First-principles data

According to DFT (r2SCAN), Si-on-Hf substitutional defect near the amorphous HfO<sub>2</sub>/amorphous InGaZn<sub>4</sub>O<sub>7</sub> heterointerface (within a-HfO<sub>2</sub>, 5.4 Å beyond interface 1, first shell of 7 O) (remark: one site in one model; shallow levels aren't counted) has a Fermi-level-independent charge state in the band gap of amorphous InGaZn<sub>4</sub>O<sub>7</sub> of 0.00 e.